tetragonal Mg2CdZnS4 [I-42m] was studied in DFT-HSE06, where its bulk modulus in HSE06 equals 63 GPa, its shear modulus in HSE06 equals 23 GPa and its Young's modulus in HSE06 equals 61 GPa. half-Heusler YPdSb [F-43m] was studied in DFT-HSE06, where its bulk modulus in HSE06 equals 96 GPa, its shear modulus in HSE06 equals 49 GPa and its Young's modulus in HSE06 equals 125 GPa.